Calculated properties

r2SCAN run on bulk GaP (F-43m) in which 3.12% of the gallium sites are occupied by tin (impurity density 7.7×10²⁰ cm⁻³), periodic array of neutral dopants, at the undoped r2SCAN lattice (remark: the same calculation in HSE06 missed its lab check) finished: SOC-induced change in the optical effective mass (undoped host, rigid-band approximation, same electron concentration) = 0.0 %
PBEsol ΔSCF on r2SCAN geometries run on monoclinic zirconium(IV) oxide (P21/c, No. 14), osmium at the zirconium position, charge -2, atom: O with 3 Zr at 2.13 to 2.29 Å and 1 Os at 2.32 Å, 2.3 Å from the defect (remark: such values missed their lab check) finished: O 1s core-level shift relative to the same site in the perfect crystal = -0.65 eV, ΔE_B(O 1s) relative to the perfect-crystal O site average = -0.43 eV
DD-PBE0 on HSE06 geometries run on 3C-carborundum, gold at the silicon position, 3C polytype, charge +1, spin 1, about C1 symmetry, nucleus: Au with 4 C at 2.10 to 2.12 Å, part of the defect, 2.12 Å from the atom with the most spin (remark: transition-metal guests' couplings missed their lab check; the ground state is unsure; the orbital term is left out, and may be large) finished: ¹⁹⁷Au Fermi contact term a_iso = -64.3 MHz, dipolar part T of the ¹⁹⁷Au hyperfine coupling (A∥ = a_iso + 2T) = -10.4 MHz
rev-vdW-DF2 run on bare rutile TiO2(110), ordered monolayer of the carboxylic acid C12H25NO2 (R-COOH → RCOO* + H*, R = 11-aminoundecyl, H* on a surface anion), 2.61 molecules per nm², 1 per cell (remark: this kind of calculation missed its lab check; sensitive to the slab's thickness; such changes were mostly too negative) finished: coating-induced work function change Δφ from the vacuum level shift under flat-band conditions = -1.98 eV